Calculated properties

* Al(EtCp)(CH3)2 adsorbed on Al-terminated NiAl(100): detailed balance with unit sticking on optB88-vdW//rev-vdW-DF2 (remark: the same calculation in rev-vdW-DF2 missed its lab check on binding energies; an adsorbate's ring lies on the surface, and has nearly left its metal) log10 of the thermal desorption rate constant k_des in s⁻¹ at 200 °C -11.1, log10 of the thermal desorption rate constant k_des in s⁻¹ at 300 °C -5.6, log10 of the thermal desorption rate constant k_des in s⁻¹ at 400 °C -1.7
* the reaction Al(CH3CH(CH2)CH3)3* → Al(CH3CH(CH2)CH3)2* + CH3CH(CH2)CH3* on Al-terminated RuAl(100) precovered with 1.9 CH3CH(CH2)CH3 per nm², 1.61 nm² cell: r2SCAN+rVV10//rev-vdW-DF2 (remark: the same calculation in rev-vdW-DF2 missed its lab check on clean surfaces' barriers; any barrier to entering the layer is left out) TS energy vs. gas-phase reactant -0.90 eV
* Ge-N bond-breaking reaction in wet etching of an oxidized germanium nitride surface (modeled as the cluster GeF3-NHGe(OH)3) by aqueous HF2⁻, 3 added explicit waters, c(etchant) = 1 mol/L, along the associative path: PBE0-D3(BJ)/SMD//B3LYP-D4 (remark: this method missed its lab check) reactant-complex free energy at 25 °C, referenced to the free reactants 8.7 kJ/mol, ΔG of TS1 for Ge-O bond formation at 25 °C with respect to the separate reactants 13.9 kJ/mol, ΔG(INT1, adduct) at 25 °C relative to separated reactants -26.4 kJ/mol, Gibbs free energy of the second intermediate (adduct) relative to the separated reactants at 25 °C -24.3 kJ/mol, free energy of the third transition state (2 hydrogen transfers) relative to the isolated reactants at 25 °C -24.0 kJ/mol, Gibbs free energy change for forming the third intermediate (adduct) from the isolated reactants at 25 °C -31.8 kJ/mol
* amorphous Ga-Zn-O with Ga:Zn = 1:5, O atom (bonded to 4 Zn; 3.79 Å from the defect) at an O vacancy (charge +2; the missing O was bonded to 1 Ga and 3 Zn; nearest metals Zn at 2.0 Å, Zn at 2.4 Å, Zn at 2.6 Å, Ga at 2.6 Å and Zn at 3.0 Å): HSE06 on r2SCAN geometries (remark: such values missed their lab check; a learned potential made the glass) ¹⁷O quadrupolar coupling constant C_Q 1.49 MHz
* bare, unpassivated (-111) surface of the monoclinic polymorph of HfO2, surface O atom (bonded to H and 2 Hf; 0.1 Å above the adsorbate-free surface's top heavy atom) beside reacted CF3COOH (split into C2F3O2 (on Hf) and H (on O)), surface coverage 0.76 nm⁻²: r2SCAN ΔSCF on r2SCAN+rVV10 geometries (remark: its lab check passed, but had no case like this; other products may be lower) O 1s core ionization energy (relative to the vacuum level of the surface with no adsorbate, calibrated using one experimental peak) 537.15 eV, XPS chemical shift of O 1s from the substrate component 1.66 eV, initial-state component of the O 1s binding energy shift with respect to the substrate line 0.49 eV, final-state (screening) contribution to the O 1s binding energy shift from the substrate line 1.17 eV
* As2Se3 glass, one NO molecule: PBE0-D3(BJ) on r2SCAN+rVV10 geometries (remark: not checked against measurements; a learned potential made the glass; the search can miss sites where the gas takes an electron or reacts) incorporation energy at the lowest-energy site (relative to the isolated gas species, negative if bound, median of 5 supercells) -0.19 eV
* the reaction Si3H8* + F* → SiH3SiH2SiH2* + HF* on Si-terminated ZrSi2(021) (axes c < a < b): harmonic transition-state theory on RPBE//rev-vdW-DF2 (remark: the path may rise further; a lower path, on which other bonds change too, may exist; only an estimate, as no saddle converged) log10(k_rev/s⁻¹) at 300 °C, per site at unit coverages 6.2
* AlCl3 on the Al-terminated (110) surface of γ-TiAl bearing 6.6 I atoms per nm², lateral cell area: 1.37 nm²: optB88-vdW//rev-vdW-DF2 (remark: the same calculation in rev-vdW-DF2 missed its lab check on clean surfaces; the surface itself rearranges; may include a further rebuilding of the surface) binding energy to the surface (negative if bound) -0.91 eV
* gaseous NH2I, name: iodoamine: binary-encounter-Bethe (BEB) theory on G0W0 levels//ωB97X-D3(BJ) (remark: not checked against measurements) total electron-impact ionization cross section at 10 eV 0.112 Å², total electron-impact ionization cross section at 12 eV 0.847 Å², total electron-impact ionization cross section at 15 eV 2.15 Å², total electron-impact ionization cross section at 20 eV 4.05 Å², total electron-impact ionization cross section at 30 eV 6.45 Å², total electron-impact ionization cross section at 50 eV 8.05 Å²
* SiO2 on the polar faces of GaN, Ga atom (bonded to 3 N at 1.96 to 2.00 Å; 0.0 Å from the defect's centre; 0.7 Å into the GaN from the interface at the Ga face (0001) of GaN) at a Ga dangling bond (backed by three N) (charge 0; spin moment 1 μB; 0.7 Å into the GaN from the interface at the Ga face (0001) of GaN) in a stack: PBEsol ΔSCF on HSE06 geometries (remark: atoms' shifts narrowly missed their lab check; one small model of the interface; the mean of any spin-split line) Ga 2p BE shift vs. the same atom without the defect 0.12 eV
* H-terminated Si(110) (one H per surface Si atom), etch step H2O2(g) → H2O (near the surface, with no covalent bond to it) + O (on the site's own Si and its neighbour H), with the surface's Si-H (the named bond) parted (the first reaction of H2O2 near the Si-H end group's bond of (*Si)(*SiH)2SiH), 1.25 nm² slab model: HSE06-D3(BJ)//r2SCAN+rVV10 with a CCSD(T) cluster correction (remark: not checked against measurements) energy of adsorption before reaction (negative = favourable) -0.17 eV, E_rxn (product minus isolated reactants) -4.51 eV
* hydroxyl-covered (0001) face of alpha-Al2O3 bearing 15.3 bridged OH groups per square nanometre, Cl atom (bonded to W; accepting 2 H bonds from O; one of 3 alike) of intact adsorbed WOCl4, surface coverage 0.73 nm⁻²: r2SCAN ΔSCF on r2SCAN+rVV10 geometries (remark: not checked against measurements; a bond of the surface opens; less sure, as electrons probably drifted into a level that the hole pulls down) Cl 2p3/2 core-electron binding energy shift (ΔCEBE) relative to Cl bound to W in an isolated WOCl4 molecule -2.61 eV, final-state component ΔE_final of the Cl 2p3/2 shift from Cl bonded to W in WOCl4 gas -0.90 eV